## TaPt3 (P-6m2)
mBEEF results
remark: doubtful: it includes the strain energy of another functional's geometry
formation energy: -0.33 eV per atom